## surface step Al(C₂H₅)I* → AlI* + C₂H₅* on Al-terminated ZrAl₃(110) with the D0₂₃ structure
harmonic transition-state theory on optB88-vdW//rev-vdW-DF2 results
remark: the same calculation in rev-vdW-DF2 missed its lab check on barriers
log10 k_fwd (s⁻¹) at 200 °C: 7.5
log10 k_fwd (s⁻¹) at 300 °C: 8.3
log10 k_fwd (s⁻¹) at 400 °C: 8.9
log10 kb (s⁻¹ per site, unit coverages) at 300 °C: 11.6

## reaction Ru(C2H5)Cp(CO)2* → Ru(CH3CH)Cp(CO)2* + H* on CO-precovered Ru(0001) (7.5 nm⁻²), 1.59 nm² cell
harmonic transition-state theory on rev-vdW-DF2 results
remark: this method missed its lab check on clean surfaces' barriers; may be too fast, as any rise to the separated fragments isn't counted
log10 k_fwd (s⁻¹) at 200 °C: 10.7
log10 k_fwd (s⁻¹) at 300 °C: 11.1
log10 k_fwd (s⁻¹) at 400 °C: 11.4
log10 of the reactive sticking coefficient at 300 °C, neglecting site blocking by the layer: 0.0

## the reaction MoCl5* + Si* → MoCl4* + SiCl* on Mo(321) precovered with 5.4 Si per nm², 1.11 nm² cell
harmonic transition-state theory on optB88-vdW//rev-vdW-DF2 results
remark: the same calculation in rev-vdW-DF2 missed its lab check on clean surfaces' barriers; an adsorbed state may be short-lived; it may split as it lands; a lower minimum lies just before the saddle; may be too fast, as any rise to the separated fragments isn't counted
log10 k_fwd (s⁻¹ per site, unit coverages) at 200 °C: 12.7
log10 k_fwd (s⁻¹ per site, unit coverages) at 300 °C: 12.6
log10 k_fwd (s⁻¹ per site, unit coverages) at 400 °C: 12.6

## the reaction CH3NH* → CH3N* + H* on Al-terminated NiAl(100)
harmonic transition-state theory on rev-vdW-DF2 results
remark: this method missed its lab check on barriers
log10 k_fwd (s⁻¹) at 200 °C: 3.1
log10 k_fwd (s⁻¹) at 300 °C: 4.9
log10 k_fwd (s⁻¹) at 400 °C: 6.2
log10 kb (s⁻¹ per site, unit coverages) at 300 °C: 5.6